DFT results

## initially bare Rh(100), after adsorbing 10.5 H per nm², 1.15 nm² cell
r²SCAN+rVV10 results
remark: from a provisional projection; its electronic state is in doubt; r2SCAN+rVV10's magnetism here may be an artefact
average ICOHP of the H-Rh bonds for added H coordinated to 2 Rh: -2.17 eV
avg. H-Rh bond order from ICOBI, added H on 2 Rh: 0.34